When the reaction O-H* + (O)2Hf(NMe2)2* → (O)3Hf(NMe2)* + HNMe2 (later ligand exchange; following O-H* + Hf(NMe2)4 → O-Hf(NMe2)3* + HNMe2 and then O-H* + O-Hf(NMe2)3* → (O)2Hf(NMe2)2* + HNMe2; the grafted Hf is bonded to four O of the surface) on hydroxylated monoclinic HfO2(-111), with 2.3 terminal OH and 2.3 bridging OH per nm² (1.31 nm² cell) is calculated with transition-state theory on rev-vdW-DF2//r2SCAN+rVV10 (remark: r2SCAN+rVV10 missed its lab check on barriers; may be largely strain; the products lie above the transition state), the log10[k(100 °C)/s⁻¹], starting from the first state of the path is 4.1, the log10[k(200 °C)/s⁻¹], starting from the first state of the path is 5.9, the log10[k(300 °C)/s⁻¹], starting from the first state of the path is 7.0 and the log10[k(400 °C)/s⁻¹], starting from the first state of the path is 7.8. When koutekite (Cu5As2) (geometry optimized at the r²SCAN level, axis convention c < a < b) is calculated with r2SCAN + Boltzmann transport with a constant mean free path (remark: this method missed its lab check; the bands' parts of the mean Hall coefficient nearly cancel, so unequal scattering could change even its sign), the low-field Hall coefficient R0 for H ∥ a at T = 295 K is 1.01 ×10⁻¹⁰ m³/C, the ordinary low-field Hall coefficient RH for B ∥ b at 295 K (negative for electrons) is 0.916 ×10⁻¹⁰ m³/C, the RH (ordinary, B → 0, B ∥ c, T = 295 K, negative if electron-like) is 1.19 ×10⁻¹⁰ m³/C and the orientationally averaged weak-field ordinary Hall coefficient at 295 K is 1.04 ×10⁻¹⁰ m³/C. We ran ωB97M-V/SMD//B3LYP-D4 on the third transition state in the aqueous cleavage of the Si-Ge bond of Si(GeH3)(OH)2-GeH3 (a cluster model of SiGe) by HF with H3O⁺ (3 further explicit waters, etchant at 1 mol/L, its parts already together, associative path; at this point: 2 H transfers) and found that its IAO-derived charge of the silicon center is 1.60 e and its IAO atomic charge on the departing Ge atom is -0.18 e. When an intermediate in the gas-phase ligand-exchange reaction Al(CH3)2Cl + BH3 → AlH(CH3)2 + BH2Cl (S = 0, new bonds formed and old bonds not yet broken) is calculated with ωB97X-D3(BJ), the S − S(separated reactants) at 298 K and 1 bar is -149.5 J/(mol K), the d(Al–B) of the additional bond between the reactants is 2.44 Å, the MBO of the extra Al–B bond between the two reactants is 0.17 and the Hirshfeld fragment charge (first reactant) is 0.17 e. When gaseous V(NtBu)H3 is calculated with PBE0-D3(BJ), the interatomic distance between the central vanadium atom and the nitrogen atom of the ligand is 1.585 Å, the interatomic distance between the central vanadium atom and the hydrogen atom of the ligand is 1.640 Å, the q(V) of the central atom, IAO is 0.97 e and the net atomic charge of the central vanadium atom by Bader partitioning is 1.74 e. We ran transition-state theory on rev-vdW-DF2//r2SCAN+rVV10 on the reaction ZnEt2 → ZnEt* + Et* (ZnEt2 = diethylzinc) on bare TiN(100) surface (supercell area 1.16 nm², p_gas = 10 Pa) (remark: this method missed its lab check on sticking probabilities; with estimated vibrations) and found that its lg(k/s⁻¹) for the reaction starting from the adsorbed state, 250 °C is 2.3. When AlCu3 (Pmmn, orthorhombic) is calculated with PBEsol on rescaled r2SCAN geometries, the bulk density of states at the Fermi energy is 0.322 states/(eV atom). When the gas-phase reaction CH3C(CH2)CCH → CH2C(CH2)CCH + H is calculated with ωB97M-V//PBE0-D3(BJ) (remark: not checked against measurements), the ΔHr(T = 298 K) is 372.6 kJ mol⁻¹.